Computed values

bare Co(0001), ordered monolayer of the alcohol C12H26O (R-OH → RO* + ½ H2, R = dodecyl), 3.81 molecules per nm², 1 per cell
functional: rev-vdW-DF2
n(gauche) for the tail bonds: 0 per cell
mean number of adsorbate–substrate bonds: 3 per molecule
mean bond length between adsorbate O and surface Co: 1.99 Å

(K,Nb)-substituted perovskite CaTiO3 with 2 K_Ca and 2 Nb_Ti in a 8-f.u. cell, single special quasi-random cell, stress-free bulk, Cc
functional: r2SCAN+rVV10
remark: not checked against measurements
average bond length at the Nb sites: 1.970 Å
shortest Nb–ligand distance: 1.903 Å
Nb-site ECoN: 5.8
largest Nb displacement magnitude u_max from ideal positions: 0.14 Å
largest O displacement magnitude u_max from ideal positions: 0.51 Å